Calculated properties

Calculations on a thin film exposing the (10-10) face of CoSn (thickness: approx. 10 Å) with rev-vdW-DF2 yield a work function of 4.45 eV. With HSE03, we obtain for the (100) facet of HgTe₅Zn₄ (Imm2, No. 44) (4.3 Å thick) an electron affinity of 3.07 eV.